| Formula | Space group | Case | Functional | Computed minimum direct energy gap [eV] | measured |
|---|---|---|---|---|---|
| 4H-SiC | P6₃mc, hexagonal | -4.5% biaxial strain in the (0001) plane, other dimensions held | HSE06@PBE | 4.221 | unstrained SiC (3C, F-43m): smallest direct gap 6.0 eV (298 K) |
| HfZr3O8 | P-4m2 | +1.5% biaxial strain in the (001) plane | HSE06@PBE | 5.985 | - |
| α-AgSbS2 | C2/c | - | mBJ | 1.924 | band gap 1.7 eV (miargyrite) |
| tetragonal copper zinc aluminum selenide CuZn₂AlSe₄ | I4̄2m, tetragonal | - | DFT (r2SCAN) | 1.283 | - |